Calculations on FeP2O7 [P21] with r²SCAN+U yield an elastic stiffness C44 of 49.2 GPa, an elastic stiffness C55 of 20.2 GPa, an elastic stiffness C66 of 49.4 GPa, an elastic stiffness C15 of -6.5 GPa, an elastic stiffness C25 of -9.3 GPa and an elastic stiffness C35 of -3.8 GPa.
With r²SCAN+rVV10, we obtain for C15H13FN2S [P-1] a hull distance of 220 meV/atom, a cohesive energy of the solid of 5.06 eV per atom and a ρ_calc of 1.47 g/cm3.
With r²SCAN, we obtain for CrCoPt6 [P4/mmm] a volume dependence of the magnetic moment, ∂ln m/∂ln V of 0.47 and a bulk modulus (K) of 236 GPa.
With r²SCAN+rVV10, we obtain for Y2ScSb2 [P4/mbm] an electronic DOS at the Fermi energy of 0.55 per eV per atom.
Calculations on VW5Mo4 [P4/mmm] with r²SCAN yield an absorptive part of the interband relative permittivity at 3 eV of 24 and an absorptive part of the interband relative permittivity at 5 eV of 24.
With r²SCAN, we obtain for Rb2O2H2SeCl4 [Cmc21] a me* of 1.10 m_e.
Calculations on Fr2PuI6 [Fm-3m] with r²SCAN+rVV10 yield a me* of 4.00 m_e.
With r²SCAN, we obtain for SrSn2 [R-3m] a n(Sn 5s) per atom summed over filled states of 1.5, an occupied Sn 5s band center relative to the Fermi level of -7.59 eV, a n(Sn 5p) per atom summed over filled states of 3.1 and an occupied Sn 5p band center relative to the Fermi level of -2.59 eV.
With r²SCAN, we obtain for MnPd7 [Cmmm] an electric field gradient Vzz at Mn of 0.46 ×10²¹ V/m², an EFG asymmetry (Mn) of 0.92, a magnitude of e²qQ/h at the Mn site of 3.71 MHz and a highest-frequency Mn NQR line of 0.994 MHz.
Calculations on NiRhSi [P4/nmm] with r²SCAN yield an absorptive part of the interband relative permittivity at 0.5 eV of 38, an absorptive part of the interband relative permittivity at 0.75 eV of 36, an absorptive part of the interband relative permittivity at 1 eV of 28, an absorptive part of the interband relative permittivity at 1.25 eV of 20, an absorptive part of the interband relative permittivity at 1.5 eV of 19 and an absorptive part of the interband relative permittivity at 2 eV of 17.
With r²SCAN+rVV10, we obtain for Sc4Bi2AsTe [P2/m] an elastic stiffness C46 of 17.6 GPa.
Calculations on Y8In [I4/mmm] with r²SCAN yield a plasma frequency ωp of 2.01 eV, a vF,rms of 2.38 ×10⁵ m/s, a ρ0 × λ of 32.1 ×10⁻¹⁶ Ω m², a lowest plasma frequency ωp of 1.68 eV, a max. plasma freq. of 2.55 eV and a product of resistivity and electron mean free path along the most favourable axis of 21.5 ×10⁻¹⁶ Ω m².